{"formula": "alpha-quartz SiO2", "sg": "P3221", "case": "(S(O)–O(i)) defect complex, charge 0, atom: Si with 3 O at 1.61 Å and 1 S at 2.07 Å, 2.1 Å from the defect", "xc": "r2SCAN ΔSCF", "remark": "such values missed their lab check; the frozen core may make Si's shifts 10 to 20% too large", "Si 2p BE shift vs. pristine crystal [eV]": -0.58, "Si 2p initial-state CLS vs. defect-free bulk [eV]": -0.15, "final-state term of the Si 2p CLS (referenced to the defect-free bulk) [eV]": -0.43}
{"formula": "bond-breaking step that turns adsorbed Ti(NH)F into adsorbed TiNF plus hydrogen adatom on N/Ti-terminated TiN(100)", "xc": "rev-vdW-DF2", "remark": "this method missed its lab check; the barrier may be too low, as DFT didn't follow the whole path; the top lies below the separated reactants or products", "activation energy from the adsorbed reactant [eV]": 1.01}
{"formula": "amorphous In-Ga-O with In:Ga = 1:5", "case": "O atom (bonded to 1 In and 2 Ga; 3.41 Å from the defect) at an O vacancy holding two H (charge +2; as one H on metal and a hydroxyl; the missing O was bonded to 3 Ga; nearest metals Ga at 2.0 Å, Ga at 2.2 Å, Ga at 2.6 Å, Ga at 3.2 Å and Ga at 3.4 Å)", "xc": "HSE06 on r2SCAN geometries", "remark": "such values missed their lab check; a learned potential made the glass", "¹⁷O C_Q [MHz]": 6.15}
{"formula": "tetragonal YC2", "sg": "I4/mmm", "xc": "PBEsol + Boltzmann transport", "remark": "the same calculation in r2SCAN missed its lab check", "phonon-limited electrical resistivity along a at 295 K [micro-ohm cm]": 15.3, "phonon-limited electrical resistivity along c at 295 K [micro-ohm cm]": 9.06, "directionally averaged electron-phonon resistivity at 295 K [micro-ohm cm]": 12.5}